Simulation summary

We ran RPBE//rev-vdW-DF2 on Al(N(CH3)2)F* → AlF* + N(CH3)2* on the Al-terminated γ-TiAl(110) surface (remark: this method puts whole depositions too far uphill) and found that its reaction energy E_rxn, non-interacting separate adsorbates is 0.45 eV.

When the surface reaction Rh(CH2CHCH2)3(ads) + O(ads) → Rh(CH2CHCH2)2(CH2CHCH)(ads) + OH(ads) on Rh(211) is calculated with optB88-vdW//rev-vdW-DF2 (remark: this method puts whole depositions too far uphill), the reaction energy E_rxn, non-interacting separate adsorbates is -0.59 eV.

We ran optB88-vdW//rev-vdW-DF2 on the reaction Co(tmeda)* → Co* + tmeda* on Si-terminated CoSi2(111) (tmeda: tetramethylethylenediamine) (remark: this method puts whole depositions too far uphill) and found that its reaction energy E_rxn, non-interacting separate adsorbates is 0.16 eV.

We ran rev-vdW-DF2 on the reaction BH2OCH(CH2N(CH3)2)(CH3)* → BHOCH(CH2N(CH3)2)(CH3)* + H* on Ni(111) (remark: not checked against measurements) and found that its reaction energy E_rxn, non-interacting separate adsorbates is -0.41 eV.

When the reaction OH* + HCOOH → O2CH* + H2O on amorphous HfO2 with 6.7 OH/nm² (supercell area of 1.19 nm²) is calculated with rev-vdW-DF2//r2SCAN+rVV10 (remark: not checked against measurements; one patch of a glass that a learned potential made), the adsorbed-product state energy with respect to the isolated reactants is -1.37 eV, the reaction energy including product desorption, relative to the separated reactants is -0.34 eV and the reaction energy for desorption of the gaseous product is 1.02 eV.

When the reaction Ru(tmm)(CO)3 → Ru(tmm)(CO)2* + CO* (Ru(tmm)(CO)3 = tricarbonyl(trimethylenemethane)ruthenium) at a full inhibitor layer of ethanethiol (bound by EtSH → C2H5S* + ½ H2; 5.0 per nm²) on bare TiN(100) surface (supercell area of 1.78 nm²) is calculated with optB88-vdW//r2SCAN+rVV10 (remark: not checked against measurements), the adsorbed-product state energy with respect to the isolated reactants is 0.92 eV.

We ran RPBE//rev-vdW-DF2 on O atom transfer from adsorbed CH3CCC(CH3)O to the Al-terminated RuAl(100) surface, leaving CH3CCCCH3* (remark: not checked against measurements) and found that its reaction energy E_rxn, non-interacting separate adsorbates is -0.22 eV.

We ran ωB97M-V//r2SCAN+rVV10 on the reaction O-[C3H9Si]* + Hf(NEtMe)4 → O-Hf(NEtMe)3* + [C3H9Si]NEtMe (Hf(NEtMe)4 = tetrakis(ethylmethylamido)hafnium) at a full inhibitor layer of (dimethylamino)trimethylsilane (bound by SiMe3(NMe2) + H* → SiC3H9* + C2H7N; 2.8 per nm²), less one molecule per cell, on amorphous SiO2 with 4.1 OH per nm² (1.45 nm² cell) (remark: not checked against measurements; one patch of a glass that a learned potential made; other bonds change too; the slab has a lower form) and found that its reaction energy including product desorption, relative to the separated reactants is -2.29 eV.

We ran RPBE//rev-vdW-DF2 on the reaction HCOOH* → CHOH* + O* on Ir(211) (remark: not checked against measurements) and found that its reaction energy E_rxn, non-interacting separate adsorbates is -0.49 eV.

We ran rev-vdW-DF2 on the reaction Si(CH3)(N(C(CH3)(NCH(CH3)2))(CH(CH3)2))* → iPr-amd* + SiCH3* on Cu(111) (iPr-amd: N,N'-diisopropylacetamidinate) (remark: not checked against measurements) and found that its reaction energy E_rxn, non-interacting separate adsorbates is 0.25 eV.

We ran PBE0-D3(BJ) on r2SCAN+rVV10 geometries on the reaction Si-O + HF → Si-F + H-O of one molecule with one Si-O bond in organosilicate glass (SiCOH) with CH3/Si = 1 (Si22C22O33H66 model) (attack at the Si of one SiO3C1 unit, 1.63 Å bond picked for low saddle-point energy, leaving O shared by 2 Si with a bridging angle of 132°) (remark: the same calculation in r2SCAN+rVV10 missed its lab check on reaction energies; the glass is a bond-switching model) and found that its product-state energy with the free molecule plus empty glass as the zero of energy (negative = more stable) is -0.20 eV.

When the etch step *MoOF3 + *F → MoOF4(g) (the Mo is an adatom, and takes F from the terrace) on F-covered Mo(110) (0.9 F atoms per nm² on the terrace) (cell area 1.12 nm²) is calculated with r2SCAN+rVV10 (remark: not checked against measurements; other bonds change too), the reaction energy to the separated products is 4.73 eV, the reaction energy excluding product desorption is -0.07 eV, the desorption energy of the gaseous reaction product is 4.80 eV and the desorption energy of the gas-phase product from its most stable adsorbed configuration found is 4.19 eV.